Computed values

Task: estimate the PBE0-D3(BJ)//ωB97X-D3(BJ) result for gaseous GeCl2(OtBu) (name: (tert-butoxo)dichlorogermanium) (remark: not checked against measurements).
Answer: vertical ionization energy 8.81 eV, vertical electron affinity 2.29 eV, adiabatic electron affinity 3.31 eV and anion vertical detachment energy 4.13 eV

Q: What does ωB97M-V//ωB97X-D3(BJ) give for gaseous Ge(allyl)Cl3 (name: (allyl)trichlorogermane) (remark: not checked against measurements)?
A: The vertical ionization energy is 9.84 eV, the adiabatic ionization energy is 9.26 eV, the adiabatic electron affinity is 1.37 eV and the anion vertical detachment energy is 3.21 eV.

Task: estimate the CCSD(T)//ωB97X-D3(BJ) result for gaseous WCl4 (name: tungsten tetrachloride) (remark: not checked against measurements).
Answer: vertical ionization energy 8.32 eV, adiabatic ionization energy 8.13 eV, vertical electron affinity 1.57 eV, adiabatic electron affinity 2.26 eV and anion vertical detachment energy 2.85 eV

Task: estimate the CCSD(T)//ωB97X-D3(BJ) result for gaseous MoMeF4 (name: tetrafluoro(methyl)molybdenum) (remark: not checked against measurements).
Answer: vertical ionization energy 9.62 eV, vertical electron affinity 1.96 eV, adiabatic electron affinity 2.85 eV and anion vertical detachment energy 3.47 eV

Q: What does CCSD(T)//ωB97X-D3(BJ) give for gaseous Co(O)H2 (name: dihydridooxocobalt) (remark: not checked against measurements; spin-contaminated; a species has a lower, rearranged form; the neutral has a lower form)?
A: The vertical ionization energy is 9.57 eV and the vertical electron affinity is 2.03 eV.

Q: What does PBE0-D3(BJ)//ωB97X-D3(BJ) give for gaseous Rh(OAc)3 (name: tris(acetato)rhodium) (remark: not checked against measurements)?
A: The vertical ionization energy is 8.73 eV, the adiabatic ionization energy is 8.55 eV, the vertical electron affinity is 0.25 eV, the adiabatic electron affinity is 1.88 eV and the anion vertical detachment energy is 3.56 eV.

Q: What does ωB97M-V//ωB97X-D3(BJ) give for gaseous GaCl3(AsH3) (name: (arsine)trichlorogallium) (remark: not checked against measurements)?
A: The vertical ionization energy is 10.84 eV, the vertical electron affinity is 0.11 eV, the adiabatic electron affinity (the anion is in loosely held pieces) is 1.58 eV and the anion vertical detachment energy (the anion is in loosely held pieces) is 3.37 eV.

Q: What does ωB97M-V//ωB97X-D3(BJ) give for gaseous HfCp(OMe) (name: (cyclopentadienyl)(methoxo)hafnium) (remark: not checked against measurements; spin-contaminated)?
A: The vertical ionization energy is 6.29 eV, the adiabatic ionization energy is 5.97 eV, the vertical electron affinity is 0.15 eV, the adiabatic electron affinity is 0.20 eV and the anion vertical detachment energy is 0.23 eV.

Task: estimate the CCSD(T)//ωB97X-D3(BJ) result for gaseous H2S2 (name: disulfane).
Answer: vertical ionization energy 10.07 eV, adiabatic ionization energy 9.03 eV and adiabatic electron affinity 0.66 eV

Q: What does CCSD(T)//ωB97X-D3(BJ) give for gaseous AsMe (name: methylarsenic) (remark: not checked against measurements)?
A: The vertical ionization energy is 8.70 eV, the vertical electron affinity is 0.64 eV, the adiabatic electron affinity is 0.72 eV and the anion vertical detachment energy is 0.71 eV.

Q: What does CCSD(T)//ωB97X-D3(BJ) give for gaseous HfF3(NMe2) (name: (dimethylamido)trifluorohafnium) (remark: not checked against measurements)?
A: The vertical ionization energy is 9.22 eV, the adiabatic electron affinity is 0.14 eV and the anion vertical detachment energy is 1.61 eV.

Task: estimate the B2GP-PLYP-D3(BJ)//ωB97X-D3(BJ) result for gaseous IrH2Cl2 (name: dichlorodihydridoiridium) (remark: not checked against measurements).
Answer: vertical ionization energy 9.38 eV, adiabatic ionization energy 9.22 eV, vertical electron affinity 2.74 eV, adiabatic electron affinity 2.97 eV and anion vertical detachment energy 3.16 eV